compound  symmetry  case  functional  remark  result
hexagonal MgLiSb  P6_3mc  -  PET-OMat-S (machine-learned potential)  -  lowest Γ-point phonon frequency excluding acoustic modes (imaginary reported as negative) 55.28 cm^-1; average lattice thermal conductivity at room temperature 3.068 W/m·K; κ_L perpendicular to c at room temperature 3.010 W/m·K; c-axis component of the lattice thermal conductivity tensor at room temperature 3.183 W/m·K; average κ_L at room temperature (isotopically pure) 3.086 W/m·K
triclinic SbI3Br2Cl6  P-1  -  HSE06+D3(BJ)  -  calculated bandgap energy 2.2 eV
monoclinic Nb2PdS4Se2  C2/m  -  r²SCAN+D3(BJ)  -  E_form -1.0 eV atom⁻¹
MgGa2Se4  P-42m  -  r²SCAN-L  -  reciprocal of the direction-averaged inverse hole effective mass 0.889 m_e
monoclinic Pt3Ir6ZrHf2  C2/m  -  rev-vdW-DF2  doubtful: it includes the strain energy of another functional's geometry  E_mix (ref. ZrIr2Pt and HfIr2Pt, both P4/mmm) 0.442 meV/atom
rhombohedral RbBrCl2  R-3m  -  HSE06  -  Debye characteristic temperature from elastic data 116.0 K
rhombohedral Al3In4As2P5  R3m  -  PBEsol  -  E_form -0.3 eV atom⁻¹
tetragonal AuIrBa2N  P4/mmm  -  r2SCAN  -  ρ_calc 8.964 g/cm3; average distance from each atom to its closest neighbor 2.598 angstrom; cell parameter a 5.770 angstrom; unit-cell parameter c 3.771 angstrom; average distance from the Ir site to its 2 nearest neighbors 1.885 angstrom
Ga3AlN3As  Pm  +2.4% biaxial strain in the (001) plane  r2SCAN  -  cell parameter a 5.608 angstrom; unit-cell parameter b 3.433 angstrom; unit-cell parameter c 5.796 angstrom; ρ_calc 5.255 g/cm3; average distance from each atom to its closest neighbor 2.028 angstrom; minimum distance from As to its nearest neighbors 2.292 angstrom
Ag2Pb2S3  C2/m  -  evGW@r²SCAN  -  calculated bandgap energy 1.0 eV
Ti2Al2CN  Imm2  -  HSE06  -  E_form -0.6 eV atom⁻¹
monoclinic Cu4Sc3YSi4  C2/m  -  r2SCAN  -  E_form -0.7 eV atom⁻¹
rhombohedral CsIF6  R-3  -  HISS  -  calculated bandgap energy 5.8 eV
tetragonal AuCs2I  P4/mmm  -  r2SCAN  -  E_form -1.1 eV atom⁻¹
orthorhombic SnGaSr2  Amm2  -  HSE06  -  calculated bandgap energy 0.0 eV
rhombohedral InPd3Mg3  R-3m  -  HSE06  -  density of states N(E) averaged over approximately E_F ± 0.2 eV 0.296 states/eV per atom
cubic RuScCa2O6  Fm-3m  -  rMS-RPBEl  not the ground state  maximum local spin moment 2.006 μB
triclinic PbSnBe2PAs3  P1  -  N12  -  E_form 0.0 eV atom⁻¹
YAl2  P63/mmc  -  PET-OMat-S (machine-learned potential)  -  volume per atom 20 Å3/atom
orthorhombic CaK2H3F  Immm  -0.5% biaxial strain in the (001) plane  r2SCAN  -  total energy per atom referenced to zero strain 0.219 meV/atom; average in-plane stress (σ_xx + σ_yy)/2 (tensile > 0) -0.367 GPa
tetragonal Hf2SiGeO8  I-4m2  -  PBEsol  -  largest normal-mode wavenumber at the simulation cell's Brillouin-zone center 978.2 cm^-1; E_mix (ref. HfSiO4 and HfGeO4, both I41/amd) 6.352 meV/atom
rhombohedral GaNaSe2  R-3m  -  WC  -  volume per atom 22 Å3/atom
tetragonal YSrSi  P4/nmm  -  r2SCAN  -  calculated bandgap energy 0.0 eV
K2TiCl2I4  C2/m  -  PBE0  -  calculated bandgap energy 2.5 eV